Computed values

Crystal & Case & Functional & Remark & Result \\
\hline
hydroxylated monoclinic HfO$_2$($\bar{1}$11) surface with terminal and bridging OH densities of 2.3 and 2.3 nm⁻², respectively & reaction Ru(dmbd)(CO)3 → Ru(dmbd)(CO)2* + CO (neutral ligand's displacement; dmbd = 2,3-dimethylbutadiene), A = 1.31 nm² per surface cell & r2SCAN+rVV10 & - & zero-point correction to the activation barrier (from the adsorbed state) -0.06 eV; zero-point correction to the transition-state energy (relative to the separated reactants) -0.05 eV; zero-point correction to the adsorption energy before reaction 0.01 eV; zero-point correction to the reaction energy (from the separated reactants to the separated products) -0.07 eV \\
GaP(110) at zero adsorbate coverage & etch step (*P)2(*PCl)GaCl → the surface without it + GaCl(g) (GaCl leaving; once the site has reacted with 1 Cl2), surface area of 1.25 nm² per cell & r2SCAN+rVV10 & it's only for a move to another site; the saddle may be that of another motion & zero-point correction to the activation barrier -0.07 eV \\
I-terminated Si(100)-(2×1) (one I per dimer atom) & etch step (*Si)2(*SiI)SiI + NH3(g) → (*Si)2(*SiI)Si(NH2) + HI(g) (NH3 replacing I), simulation cell of 1.18 nm² & r2SCAN+rVV10 & includes the strain of a crowded layer & zero-point correction to the activation barrier (from the adsorbed state) 0.10 eV; zero-point correction to the transition-state energy (relative to the separated reactants) 0.12 eV; zero-point correction to the adsorption energy before reaction 0.02 eV; zero-point correction to the reaction energy (from the separated reactants to the separated products) -0.11 eV \\
otherwise clean GaN(10$\bar{1}$0) surface & reaction N2H4(g) + Cl* → N2H3* + HCl(g) (exchange with a surface group; the molecule's H atom bonds to the surface group's Cl atom, and the rest of the molecule stays on the surface) at a surface Ga atom, H on an adjacent N, 1.32 nm² surface cell & r2SCAN+rVV10 & the saddle covers only part of the step; the saddle may be that of another motion & zero-point correction to the activation barrier (from the adsorbed state) -0.04 eV; zero-point correction to the transition-state energy (relative to the separated reactants) 0.04 eV \\
α-cristobalite SiO2(101) with 4.9 single silanols per nm² & reaction O-SiH2(NHtBu)* + iPrOH → O-SiH2(OiPr)* + tBuNH2 (co-reactant's ligand exchange; following O-H* + SiH2(NHtBu)2 → O-SiH2(NHtBu)* + tBuNH2; the grafted Si is bonded to one O of the surface), 1.63 nm² cell & r2SCAN+rVV10 & - & zero-point correction to the activation barrier (from the adsorbed state) -0.02 eV; zero-point correction to the transition-state energy (relative to the separated reactants) 0.00 eV; zero-point correction to the adsorption energy before reaction 0.02 eV; zero-point correction to the reaction energy (from the separated reactants to the separated products) 0.01 eV \\
H-terminated Ge(100)-(2×1) (one H per dimer atom) & etch step (*Ge)Ge(OH)3 + HF(g) → *GeH + GeF(OH)3(g) (HF breaking the last Ge-Ge back bond; once the site has reacted with 2 H2O), simulation cell of 1.28 nm² & r2SCAN+rVV10 & - & zero-point correction to the activation barrier (from the adsorbed state) -0.15 eV; zero-point correction to the transition-state energy (relative to the separated reactants) -0.05 eV; zero-point correction to the adsorption energy before reaction 0.1 eV \\
β-Si$_3$N$_4$(0001) surface with 6.0 NH$_2$/nm² and 6.0 NH/nm² & reaction N-H* + YCp3 → N-Y(C5H5)2* + CpH (first ligand exchange), in-plane supercell area of 1.50 nm² & r2SCAN+rVV10 & - & zero-point correction to the activation barrier (from the adsorbed state) -0.13 eV; zero-point correction to the transition-state energy (relative to the separated reactants) -0.11 eV; zero-point correction to the adsorption energy before reaction 0.01 eV; zero-point correction to the reaction energy (from the separated reactants to the separated products) -0.07 eV \\
Pt(111) clean surface & reaction Co(C5H5)(CO)* → Co(C5H5)* + CO* (further dissociation; following CoCp(CO)2 → Co(C5H5)(CO)* + CO*; the grafted Co is bonded to three Pt of the surface), A = 1.07 nm² per surface cell & r2SCAN+rVV10 & its electronic state is in doubt & zero-point correction to the activation barrier (from the start of the path) -0.02 eV \\
otherwise pristine Si(001)-2×1 surface except for one Ge atom located just underneath the site & reaction SiH3* → SiH2* + H* (decomposition of an adsorbed fragment; the group's H moves to a surface Si atom that is three or more bonds from its site) at the two atoms of one dimer (Si-SiH3 and Si-H), A = 2.36 nm² per surface cell & r2SCAN+rVV10 & a bare dimer is flat rather than buckled in some state; a structure isn't fully relaxed & zero-point correction to the activation barrier -0.11 eV \\
β-ZrF$_4$ ($\bar{1}$11) facet & ligand transfer F* + CCl4 → Cl* + CFCl3, which hands Cl to a top Zr atom (originally bonded to 6 F), surface area of 1.80 nm² per cell & r2SCAN+rVV10 & the saddle may be that of another motion & zero-point correction to the activation barrier (from the adsorbed state) 0.01 eV; zero-point correction to the transition-state energy (relative to the separated reactants) 0.03 eV \\
molybdenum (110) surface with half a monolayer of oxygen adsorbed in three-fold hollows in a (2×1) pattern & reaction MoO2Cl2 → MoO2Cl* + Cl* (dissociative adsorption), A = 1.12 nm² per surface cell & r2SCAN+rVV10 & a structure isn't fully relaxed; its electronic state is in doubt; other bonds change too & zero-point correction to the activation barrier (from the start of the path) -0.03 eV \\
Ir(111) clean surface & reaction CoCp2 → Co(C5H5)* + C5H5* (dissociative adsorption), A = 1.02 nm² per surface cell & r2SCAN+rVV10 & the saddle covers only a later part of the step; the saddle may be that of another motion & zero-point correction to the activation barrier (from the adsorbed state) -0.16 eV; zero-point correction to the transition-state energy (relative to the separated reactants) -0.11 eV \\
otherwise H-covered 3C-SiC(001)-2×1 & reaction CH3* → CH2* + H* (decomposition of an adsorbed fragment; the group's H moves to a surface Si atom that is bonded to its site) at the two atoms of one dimer (Si-CH3 and bare Si), 1.52 nm² cell & r2SCAN+rVV10 & - & zero-point correction to the activation barrier -0.21 eV; zero-point correction to the reaction energy -0.13 eV \\
bare Cu(111) & reaction Si2H6 → SiH3* + SiH3* (dissociative adsorption), 0.88 nm² cell & r2SCAN+rVV10 & the saddle may be that of another motion & zero-point correction to the activation barrier (from the adsorbed state) -0.04 eV; zero-point correction to the transition-state energy (relative to the separated reactants) -0.08 eV \\
TaC(100) at zero adsorbate coverage & etch step HF(g) → F (on 1 Ta) + H (on 1 C) (HF breaking its H-F bond), surface area of 1.29 nm² per cell & r2SCAN+rVV10 & - & zero-point correction to the activation barrier (from the adsorbed state) -0.10 eV; zero-point correction to the transition-state energy (relative to the separated reactants) -0.06 eV; zero-point correction to the adsorption energy before reaction 0.04 eV; zero-point correction to the reaction energy (from the separated reactants to the product) 0.01 eV \\
clean GaAs(111)B-2×2 & reaction CBr4(g) → CBr3* + Br* (dissociative adsorption) at two atoms of one trimer (bare As and bare As), 1.66 nm² cell & r2SCAN+rVV10 & a structure isn't fully relaxed & zero-point correction to the activation barrier (from the adsorbed state) -0.02 eV; zero-point correction to the transition-state energy (relative to the separated reactants) -0.01 eV \\
fluorinated rutile SnO$_2$(110) surface with F coverage of 9.3 nm⁻² & ligand transfer F* + Sn(acac)2 → acac* + SnF(acac), which hands acac to a top Sn atom (originally bonded to 5 O and 1 F), surface area of 1.29 nm² per cell & r2SCAN+rVV10 & a structure isn't fully relaxed; crowded by its periodic images; its electronic state is in doubt; sensitive to the slab's thickness; the saddle may be that of another motion & zero-point correction to the activation barrier (from the adsorbed state) -0.04 eV; zero-point correction to the transition-state energy (relative to the separated reactants) -0.02 eV \\
bare tetragonal W2N(001), of the β-Mo2N type & etch step *W + *NH2 + HF(g) → *W-F + NH3(g) (HF turning NH2 into NH3; once the site has reacted with 2 HF), surface area of 1.46 nm² per cell & r2SCAN+rVV10 & the surface is metastable, as it has a lower form & zero-point correction to the activation barrier (from the adsorbed state) -0.07 eV; zero-point correction to the transition-state energy (relative to the separated reactants) -0.01 eV; zero-point correction to the adsorption energy before reaction 0.06 eV; zero-point correction to the reaction energy (from the separated reactants to the separated products) 0.00 eV \\
amorphous InGaZnO4 with 6.9 OH per nm² & reaction OH* + EtSH → SEt* + H2O (surface group's replacement), 1.16 nm² cell & r2SCAN+rVV10 & one patch of a glass that a learned potential made & zero-point correction to the activation barrier (from the adsorbed state) -0.07 eV; zero-point correction to the transition-state energy (relative to the separated reactants) -0.02 eV; zero-point correction to the adsorption energy before reaction 0.05 eV \\
amorphous Al2O3 with 7.2 F per nm² & etch step HCl(g) → Cl (on 1 Al) + H (on 1 O), with the surface's O-Al and O-Al parted (HCl splitting its H-Cl bond, starting over Al and O), 1.11 nm² cell & r2SCAN+rVV10 & one patch of a glass that a learned potential made; the surface is metastable, as it has a lower form & zero-point correction to the activation barrier (from the adsorbed state) -0.06 eV; zero-point correction to the transition-state energy (relative to the separated reactants) 0.00 eV; zero-point correction to the adsorption energy before reaction 0.06 eV \\
clean GaAs(110) & reaction AsH3(g) → AsH2* + H* (dissociative adsorption; AsH2 goes to the In atom and H to the As atom) at two bonded surface atoms (bare In and bare As), 1.35 nm² cell & r2SCAN+rVV10 & - & zero-point correction to the activation barrier (from the adsorbed state) -0.10 eV; zero-point correction to the transition-state energy (relative to the separated reactants) -0.05 eV; zero-point correction to the adsorption energy before reaction 0.05 eV; zero-point correction to the reaction energy (from the separated reactants to the product) 0.02 eV \\
(01$\bar{1}$2) surface of α-AlF$_3$ at its pentacoordinate site & ligand transfer F* + AlCl(CH3)2 → Cl* + AlF(CH3)2, which hands Cl to a top Al atom (originally bonded to 5 F; already with 1 Cl in place of as many F), surface area of 1.92 nm² per cell & r2SCAN+rVV10 & other bonds change too; the saddle covers only part of the step; the saddle may be that of another motion & zero-point correction to the activation barrier (from the start of the path) -0.02 eV; zero-point correction to the transition-state energy (relative to the separated reactants) 0.06 eV \\